Simulation summary

compound & space group & case & theory & remark & result \\
\hline
VTiC(110) slab & I4$_1$md & 6.4 Å thick film & vdW-DF-cx & - & work function 3.87 eV \\
Sn4Te3S & Cmc21 & - & r2SCAN+rVV10 & - & electron effective mass m* 0.19 m_e \\
GaB$_2$P$_3$ & Cm & Sn$_{\mathrm{P}}$ (site 2 of 6), 1 in every 12 substituted & SOGGA & doubtful: it includes the strain energy of another functional's geometry & substitutional energy 2.07 eV \\
In$_2$Sc$_6$O & Fm$\bar{3}$m & Pb$_{\mathrm{In}}$, 1 in every 8 substituted & HSE06 & - & DOS near E$_F$ (about ±0.4 eV) 0.861 states/eV per atom \\